Simulation summary

compound	case	method	remark	intrinsic switching field from the maximum slope of the energy path, forward [MV/cm]	intrinsic coercive field for backward switching, from the steepest slope of the energy path [MV/cm]
polar Pca2₁ ZrO2 with cation-site fractions of 6.25% Y and 3.12% W	stress-free, one Zr29Y2WO64 SQS, homogeneous ferroelectric reversal, oxygen shifting across the cation planes via the Pbcm phase	DFT-r2SCAN	the same calculation in r2SCAN+rVV10 missed its lab check; real films switch at far lower fields	14.9	14.8
arsenic-substituted AlN in the wurtzite structure at an anion-site concentration of 4.17%	mechanically free, Al48N46As2 cell, homogeneous polarity inversion along the layered hexagonal pathway	DFT (LDA)	the same calculation in r2SCAN+rVV10 missed its lab check; real films switch at far lower fields	40.2	40.2
polar Pca2₁ HfO2 with cation-site fractions of 3.12% Al and 3.12% V	stress-free boundary conditions, one quasirandom Hf30AlVO64 simulation cell, whole-cell polarization switching that swaps polar and spacer layers	r²SCAN+rVV10	this method missed its lab check; real films switch at far lower fields	11.2	10.7
vacancy-compensated HfO2:Y (space group Pca21, 6.25 at.% Y on a cation basis, 1.56% of O sites empty, dopants filling neighboring cation planes ⊥ c in turn)	polar–spacer layer exchange pathway, uniform ferroelectric switching in a Hf30Y2O63 supercell at zero stress	DFT-r2SCAN	the same calculation in r2SCAN+rVV10 missed its lab check; another path to the same state is lower; real films switch at far lower fields	13.6	12.9
polar orthorhombic (Pca21) Hf0.5Zr0.5O2 with Sr on 3.12% of the cation sites and compensating vacancies on 1.56% of the O sites	(111) film at -3% biaxial strain, one quasi-random Zr16Hf15SrO63 cell, uniform polarization reversal with oxygen crossing the cation planes, through Pbcm	DFT (LDA)	the same calculation in r2SCAN+rVV10 missed its lab check; real films switch at far lower fields	15.7	20.1
calcium- and germanium-codoped wurtzite GaN, with 4.17% and 4.17% of cation sites occupied, respectively	fully relaxed, one Ga44Ca2Ge2N48 SQS, uniform switching through the layered hexagonal (P6_3/mmc) structure	DFT-PBEsol	the same calculation in r2SCAN+rVV10 missed its lab check; real films switch at far lower fields	39.9	40.0
Se-substituted polar orthorhombic Hf0.5Zr0.5O2 (Pca2_1) with Se on 3.12% of the anion sites	σ = 0, Hf16Zr16O62Se2 SQS (one configuration), homogeneous P reversal through P4_2/nmc	DFT-r2SCAN	the same calculation in r2SCAN+rVV10 missed its lab check; the tetragonal structure is distorted; real films switch at far lower fields	14.4	12.2
wurtzite ZnO containing 8.33 at.% beryllium relative to total cations	(0001) thin film, in-plane biaxial strain -1%, one Zn44Be4O48 quasirandom supercell, homogeneous ferroelectric switching along the path through the planar h-BN-like configuration	r²SCAN+rVV10	this method missed its lab check; real films switch at far lower fields	35.4	36.0
polar Pca2₁ ZrO2 with cation-site fractions of 12.5% La and 6.25% Mo	stress-free, one Zr26La4Mo2O64 SQS, homogeneous ferroelectric reversal, oxygen shifting across the cation planes via the Pbcm phase	DFT-r2SCAN	the same calculation in r2SCAN+rVV10 missed its lab check; real films switch at far lower fields	14.8	19.2
vacancy-compensated Ga-doped Pca2₁ ZrO2, Ga on 6.25% of cation sites and vacancies on 1.56% of O sites	film orientation (001), biaxial strain 0%, one Zr30Ga2O63 SQS, switching path: uniform, polar ↔ spacer layer swap	DFT (LDA)	the same calculation in r2SCAN+rVV10 missed its lab check; real films switch at far lower fields	6.4	4.5
polar orthorhombic (Pca21) ZrO2 with N on 1.56% of the anion sites and Cl on 1.56% of the anion sites	uniform P → −P switching, O through the cation planes via Pbcm, unstressed Zr32O62NCl cell	DFT (LDA)	the same calculation in r2SCAN+rVV10 missed its lab check; real films switch at far lower fields	13.9	13.7
polar Pca2₁ ZrO2 with cation-site fractions of 3.12% Mg and 3.12% Mo	stress-free, one Zr30MgMoO64 SQS, homogeneous ferroelectric reversal, oxygen shifting across the cation planes via the Pbcm phase	DFT (LDA)	the same calculation in r2SCAN+rVV10 missed its lab check; real films switch at far lower fields	14.2	14.3
strontium- and zirconium-codoped wurtzite GaN, with 12.5% and 12.5% of cation sites occupied, respectively	fully relaxed, one Ga36Sr6Zr6N48 SQS, uniform switching through the layered hexagonal (P6_3/mmc) structure	DFT-r2SCAN	the same calculation in r2SCAN+rVV10 missed its lab check; real films switch at far lower fields	28.1	28.4
polar orthorhombic (Pca21) Hf0.75Zr0.25O2 with Ge on 6.25% of the cation sites	stress-free, one quasi-random Hf23Zr7Ge2O64 cell, uniform polarization reversal through the tetragonal structure	DFT-PBEsol	the same calculation in r2SCAN+rVV10 missed its lab check; real films switch at far lower fields	10.3	11.9
vacancy-compensated Sc-doped Pca2₁ HfO2, Sc on 6.25% of cation sites and vacancies on 1.56% of O sites	(111) thin film, in-plane biaxial strain +3%, one Hf30Sc2O63 quasirandom supercell, homogeneous ferroelectric switching along the Pbcm path in which O²⁻ penetrates the cation planes	DFT (LDA)	the same calculation in r2SCAN+rVV10 missed its lab check; real films switch at far lower fields	20.7	20.9
noncentrosymmetric orthorhombic Pca2₁ polymorph of ZrO2	(101) film, biaxial strain ε = +2%, uniform switching, spacer layer becoming polar and polar layer becoming spacer	DFT-PBEsol	the same calculation in r2SCAN+rVV10 missed its lab check; real films switch at far lower fields	7.4	7.3